Computed values

RhCl(PF3)2(ads) → RhCl(PF3)(ads) + PF3(ads) on Si-covered Rh(111), initial Si coverage 10.2 atoms nm⁻², surface cell area 1.57 nm² by rev-vdW-DF2 (remark: this method missed its lab check on clean surfaces' barriers; an adsorbed state may be short-lived; it may split as it lands; the surface itself rearranges; only an estimate, as no saddle converged) → reaction barrier measured from the adsorbed reactant 0.53 eV
hexagonal La2O3 (P-3m1), interstitial B by HSE06 (remark: r2SCAN misplaces the host's 4f levels; a lower state may be missing; the host's gap may be too narrow; this method missed its lab check) → E(-1/+3) - E_VBM 4.08 eV, E_CBM - E(-1/+3) 1.19 eV, E(-3/-1) - E_VBM 4.32 eV, E_CBM - E(-3/-1) 0.95 eV
amorphous In-Zn-O with In:Zn = 1:1, O atom (neighbours In at 2.10 Å (which has 6 O), In at 2.18 Å (5 O), In at 2.20 Å (6 O), In at 2.22 Å (6 O)), non-defective cell, melt-quench realization 1, spectrum broadened by 1 eV, photon energies calibrated using the experimental ZnO peak by r2SCAN with half a core hole (remark: not checked against measurements; a learned potential made the glass) → σ_peak (O K-edge absorption, 1st of 2 peaks) 0.97 Mb, O K-edge absorption cross section at the 2nd of 2 peaks 1.22 Mb
loss of one H from SiH3OC(CH3)(CHC(CH3)(O))* to form SiH2OC(CH3)(CHC(CH3)(O))* and H* on mixed Co/Si-terminated CoSi2(110) by rev-vdW-DF2 (remark: not checked against measurements; a lower, chelated state may have been missed) → ΔE_r (each adsorbed species calculated separately) -1.00 eV
HfZrO4 (hafnium zirconate) (Pc), Al(Zr) defect, ordered phase of the alloy, minimum-energy defect configuration at each q by DD-r2SCAN (remark: not checked against measurements) → relaxation volume for q = -1, E_F at the VBM -2.6 Å^3, ΔV_rel (q = -1, E_F = E_C) -4.8 Å^3, gradient of formation energy against tensile biaxial strain, (001) plane, charge -1, p-type limit (E_F at VBM) 55 meV/%, formation energy strain slope, uniaxial tension ∥ [100], q = -1, E_F − E_VBM = 0 4 meV/%
monoclinic ZrO2 (P21/c), C on O's site next to interstitial H, in its lowest form at each charge by r2SCAN (remark: not checked against measurements) → relaxation volume for q = +3, E_F at the VBM 12.5 Å^3, ΔV_rel (q = +3, E_F = E_C) 12.9 Å^3, gradient of formation energy against tensile biaxial strain, (001) plane, charge +3, p-type limit (E_F at VBM) 18 meV/%, formation energy strain slope, uniaxial tension ∥ [100], q = +3, E_F − E_VBM = 0 -72 meV/%
single W adatom on fluorinated α-Al2O3(0001), with 15.3 bridging F per nm², before reaction with the surface by rev-vdW-DF2 (remark: the same calculation in r2SCAN+rVV10 missed its lab check) → energy required to remove the adatom from the surface to vacuum as a free atom 0.15 eV
clean W(110), reaction Hf(NMe2)4 → C8H23HfN4* + H* (by C-H scission; Hf(NMe2)4 = tetrakis(dimethylamido)hafnium) at a full inhibitor layer of methoxytrimethylsilane (bound by SiMe3(OMe) → SiC4H11O* + ½ H2; 2.7 per nm²), 1.48 nm² supercell by r2SCAN+rVV10 (remark: an unconfirmed saddle) → d(C–H) of the reacting pair at the TS 1.69 angstrom, d(H–W) of the reacting pair at the TS 1.97 angstrom, d(C–W) of the reacting pair at the TS 3.17 angstrom